First-principles data

- strontium manganese tin selenide Sr₂MnSnSe₅ (Cmc2₁): r²SCAN+rVV10 maximum integrated spin magnetization within an atomic sphere 4.15 μ_B, energy of the most stable non-altermagnetic spin configuration with respect to the most stable altermagnetic one -37 meV per magnetic atom